At the HSE06 level, a Ca_{Al} center in alpha-alumina (charge +1, spin 1, about C1 symmetry, nucleus: Al with 6 O at 1.80 to 2.05 Å, 2.0 Å from the atom with the most spin, mean of 2 alike) (remark: the isotropic part lacks core polarization) shows a principal ²⁷Al hyperfine value (smallest in size) of -7.00 MHz, a principal ²⁷Al hyperfine value (middle in size) of -7.37 MHz and a principal ²⁷Al hyperfine value (largest in size) of -8.11 MHz. According to HSE06, a nearest-neighbor Hf_{Al}–Ti_{Al} pair in wurtzite aluminum nitride in P6_3mc, No. 186 (charge -1, spin 3/2, about C1 symmetry, nucleus: Al with 4 N at 1.85 to 1.92 Å, 2.93 Å from the atom with the most spin) (remark: the ground state is unsure; the isotropic part lacks core polarization) has a principal ²⁷Al hyperfine value (smallest in size) of -1.33 MHz, a principal ²⁷Al hyperfine value (middle in size) of -1.66 MHz and a principal ²⁷Al hyperfine value (largest in size) of 5.44 MHz.